Simulation summary

According to DFT (r2SCAN), V3B4 (space group Immm, orthorhombic) has a longest B–X distance (X = first-shell neighbor) of 1.756 Å.
At the DFT (PBEsol) level, Ga3B5N6Sb2 (space group Pm, monoclinic) (at 5 GPa) shows a longest B–X distance (X = first-shell neighbor) of 1.545 Å and a relative change in volume ΔV/V_0 of -11.13 %.